R3m InGaZnO4 with 11.1% of the Zn atoms replaced by Mn (1.4×10²¹ cm⁻³), crystal with Ga and Zn in separate layers, periodic array of neutral dopants, at the undoped r2SCAN lattice, no spin-orbit coupling by HSE06 on r²SCAN geometries (remark: not checked against measurements; the valence band edge is ill-defined) -> calculated mean position of the lowest majority-spin Mn d level in the band gap above the VBM 0.19 eV, calculated bottom of the lowest majority-spin Mn d level in the gap (above the valence band edge) 0.16 eV, calculated maximum energy of the lowest majority-spin Mn d band in the gap relative to the valence band maximum 0.22 eV, filling of the lowest majority-spin Mn d level in the gap 100 %, share on Mn of the lowest majority-spin Mn d level in the gap 56 %